At the DFT (PBEsol) level, cubic perovskite barium titanate (uniaxially strained by +1% along [110], zero transverse strain) shows a conduction-band effective mass of 0.57 m_e. Experiment gives unstrained BaTiO3 (P4mm) an electron mass of 6.5 m_e. At the r2SCAN meta-GGA level, rhombohedral TlAsF6 (thallium hexafluoroarsenate) (R-3, #148) (lattice parameters set to KAsF6 values) (remark: doubtful) shows a conduction-band effective mass of 0.96 m_e. At the WC level, cubic perovskite yttrium orthoaluminate (Pm-3m, #221) shows a conduction-band effective mass of 0.46 m_e. At the PBEsol+D3(BJ) level, orthorhombic AlGa5P6 (C222, #21) (+1.2% (001) biaxial strain) shows a conduction-band effective mass of 0.31 m_e. At the PBE+D3(BJ) level, In3GaTe2S2 (P3m1) (+1.5% biaxial strain in the (0001) plane) (remark: doubtful: the gap is so narrow that the bands may be inverted) shows a conduction-band effective mass of 0.10 m_e. At the DFT-LDA level, monoclinic ZnCaCd2Mg2O6 (Cm, #8) shows a conduction-band effective mass of 0.25 m_e. At the r2SCAN meta-GGA level, monoclinic TaY2AsO8 (Cm, #8) (-2% (100) biaxial strain) shows a conduction-band effective mass of 1.58 m_e. According to r²SCAN+rVV10, trigonal MgPbSeTe (P3m1, #156) has a conduction-band effective mass of 0.38 m_e.